Computed values

With DFT (r2SCAN), we obtain for B dopant on the Si sublattice at the C core of the 30° Shockley partial on the basal plane in silicon carbide (SiC) (space group P6<sub>3</sub>mc) (4H polytype, Burgers vector 1/3⟨1-100⟩, line along ⟨11-20⟩, glide plane (0001), core structure: glide set, with its core atoms paired along the line, one defect per 12.3 Å of line) a distance from B to its nearest atom (in the bulk, charge -1) of 1.76 Å and a Löwdin charge of B (in the bulk, charge -1) of 0.10 e.